Computed values

compound & case & theory & remark & result \\
\hline
α-cristobalite SiO2(101) with a single-silanol density of 4.9 × 10^14 cm⁻² & etch step (*O)2SiF2 + HF(g) + HF(g) → (*O)SiF3 + *OH + HF(g) (HF breaking the Si-O back bond, with a second HF as the proton's relay; once the site has reacted with 1 HF), periodic surface cell, 1.63 nm² in area & r2SCAN+rVV10 & - & zero-point vibrational energy correction to the barrier from the adsorbed state -0.08 eV; zero-point correction to the apparent activation barrier, measured from the separated reactants 0.09 eV; zero-point vibrational energy correction to the coadsorption energy of both reactants before reaction 0.17 eV; reaction ZPE change, ΔZPE_rxn (separated products minus separated reactants) 0.10 eV \\
clean Si(001)-(2×1) surface, εxx = εyy = −3.0% & reaction AsH3(g) → AsH2* + H* (dissociative adsorption) at the two atoms of one dimer (bare Si and bare Si), slab model with a 2.22 nm² lateral cell & r2SCAN+rVV10 & - & zero-point correction to Ea from the adsorbed state -0.08 eV; ΔZPE of the transition state relative to the separated reactants -0.01 eV; ΔE_ZPE of adsorption, prior to reaction 0.07 eV; ΔZPE of reaction (separated reactants → product) 0.06 eV \\
clean Si0.5Ge0.5(001)-(2×1) strained to Si (−2.0%) & reaction AsH3(g) → AsH2* + H* (dissociative adsorption; AsH2 goes to the Ge atom and H to the Si atom) at the two atoms of one dimer (bare Si and bare Ge), slab model with a 2.36 nm² lateral cell & r2SCAN+rVV10 & one random arrangement of the alloy; the adsorbed state is at another site & zero-point correction to Ea from the adsorbed state -0.12 eV; ΔE_ZPE of adsorption, prior to reaction 0.07 eV \\